r2SCAN+SOC gives a vanadium dopant on a W site (14-fold site) in tetragonal CrTa3W4 (P4/mmm, tetragonal) (sublattice concentration 1/16) a D(E) averaged from about 0.4 eV below to about 0.4 eV above EF of 0.626 states/eV per atom. WC predicts that Pd substituting for Ni (site 3 of 3) in WNi7 (P-6m2) (1 in 21) has a D(E) averaged from about 0.4 eV below to about 0.4 eV above EF of 1.298 states/eV per atom. DFT-r2SCAN predicts that trigonal LuRhSn (P31m, trigonal) has a D(E) averaged from about 0.4 eV below to about 0.4 eV above EF of 0.516 states/eV per atom. DFT-HSE06 predicts that Si_Al in tetragonal AlCoY2 (P4/mmm, tetragonal) (sublattice concentration 1/8) has a D(E) averaged from about 0.4 eV below to about 0.4 eV above EF of 0.386 states/eV per atom, a spin polarization around the Fermi energy of 18.64 %, a M_tot per cell of 8.063 Bohr magnetons and a largest local spin magnetic moment μ_spin of 1.798 Bohr magnetons.